1. GeNi₅ (Cmme, no. 67): AM05 density of states within about 0.4 eV of the Fermi level 1.461 states/eV per atom, largest spin moment on one atom 0.009 μB
2. zeta-FeZn₁₃, Ga replacing Zn (Ga_Zn) (site 1 of 5), 7.69% Ga: BEEF-vdW density of states within about 0.4 eV of the Fermi level 0.275 states/eV per atom
3. Si₈Ti₃W (C222, no. 21), neutral vacant Si site (Va_Si) (next to 5 Si, 3 Ti and 2 W), 24-atom cell: DFT-LDA density of states within about 0.4 eV of the Fermi level 0.424 states/eV per atom
4. Ge₃TaTi₄ (I4/mcm, no. 140), neutral vacant Ta site (Va_Ta), 32-atom cell: GGA-PBEsol density of states within about 0.4 eV of the Fermi level 0.897 states/eV per atom